Compound, Case, Theory, Remark, EA [eV]
SnS, "sheet, +3.2% uniaxial strain along a shortest lattice vector", DFT-PBEsol, "doubtful: the k-points may have missed a band edge, or a crossing of bands", 3.42
PbO, 2D sheet, WC, -, 1.71
Bi2Se2Te, 2D sheet, RPBE, -, 4.81
ZnSnSSe, "2D sheet, uniaxial strain of +2% in the sheet plane, transverse to the shortest primitive vector", PW91, doubtful, 4.72